DFT results

We ran r2SCAN+D3(BJ) on monoclinic NbSn2Se2S4 (C2/m) ((001)-plane biaxial strain: +1.5%) and found that its longest distance from S to its first shell of neighbours is 2.625 Å and its strain normal to the (001) plane is -0.707 %.

When KHf2Cl6 (P-31m) is calculated with DFT-HSE06, the calculated band gap is 0.00 eV.

When triclinic BeZn3Cd6S2Te8 (P1) is calculated with DFT-r2SCAN, the formation energy is -0.59 eV per atom.

We ran TM on tetragonal Sr3Tl (P4/mmm) (in the unit cell of Sr3Al) (remark: doubtful) and found that its density of states within about 0.2 eV of the Fermi level is 1.032 states/eV per atom and its mean Fermi velocity is 3.083 10⁵ m/s.